Crystal & Space group & Functional & Remark & Result \\
\hline
cubic Co2MnGe (110)/cubic GaAs (110) & - & r2SCAN+rVV10 & - & shortest interfacial contact distance 2.30 Å; potential step due to the interface dipole 0.570 eV \\
MnAl3 & Pnma & r²SCAN & - & bulk modulus K 90 GPa \\
orthorhombic Ag2O3 (110)/hexagonal Si3N4 (10-10) & - & r2SCAN+rVV10 & - & work of separation (WoS) 2.99 J m-2; shortest interfacial contact distance 1.29 Å; potential step due to the interface dipole 0.337 eV \\
cubic GaAs (110) covered by rhombohedral NaErS2 (10-14), fit 2 & - & r2SCAN+rVV10 with HSE06 band edges & 4f levels left out & ΔE_v (film relative to the substrate) -1.55 eV; ΔE_c (film relative to the substrate) 0.282 eV \\
vertical BiOCl/WS2 heterostructure of monolayers & - & r2SCAN+rVV10 with HSE06 band edges & - & ΔE_c (top layer relative to the bottom layer) -0.858 eV \\
cubic K2PtCl6 (111)/cubic Si (111) & - & r2SCAN+rVV10 & - & shortest interfacial contact distance 2.12 Å \\
cubic Mo3Ga (111)/orthorhombic Mo2C (101) & - & r2SCAN+rVV10 & - & work of separation (WoS) 5.30 J m-2; shortest interfacial contact distance 2.10 Å; contact potential across the interface 0.00220 eV \\
γ-tantalum oxynitride & - & r2SCAN+rVV10 & - & work of adhesion to Ag(001) (r2SCAN+rVV10) 0.74 J m-2; r2SCAN+rVV10 interfacial energy with Ag(001) 1.72 J m-2; adhesion-to-cohesion ratio for contact with silver (001) at the r²SCAN-rVV10 level 0.29 \\
rhombohedral CaCN2 (01-12)/cubic PbTe (110) & - & r2SCAN+rVV10 & - & work of separation (WoS) 0.424 J m-2; shortest interfacial contact distance 2.60 Å; potential step due to the interface dipole -0.580 eV \\
orthorhombic CrB (010)/tetragonal Cu2ZnSnSe4 (100) & - & r2SCAN+rVV10 & - & shortest interfacial contact distance 2.27 Å; potential step due to the interface dipole -0.474 eV \\
cubic VIr3 (110)/cubic Cr3Si (110) & - & r2SCAN+rVV10 & - & work of separation (WoS) 7.07 J m-2; shortest interfacial contact distance 2.41 Å; contact potential across the interface 0.718 eV \\
cubic CdO (100) covered by monoclinic YTaO4 (11-1) & - & r2SCAN+rVV10 with HSE06 band edges & - & ΔE_v (film relative to the substrate) -0.843 eV; ΔE_c (film relative to the substrate) 3.91 eV \\
cubic Au (111)/cubic BaTe (100) & - & r2SCAN+rVV10 & - & shortest interfacial contact distance 2.83 Å; potential step due to the interface dipole 1.93 eV \\
orthorhombic Ca2Ge (001)/cubic SrO (100) & - & r2SCAN+rVV10 & - & work of separation (WoS) 0.663 J m-2; shortest interfacial contact distance 2.34 Å; potential step due to the interface dipole 1.51 eV \\
R-3 MgPdF6(0001) on R-3c Al2O3(0001), fit 2 & - & r2SCAN+rVV10 & - & work of separation (WoS) 1.78 J m-2; shortest interfacial contact distance 1.95 Å; potential step due to the interface dipole 1.95 eV \\
cubic ScPt (110)/trigonal Sm2O2S (0001), fit 2 & - & r2SCAN+rVV10 & - & shortest interfacial contact distance 2.03 Å; potential step due to the interface dipole 0.921 eV \\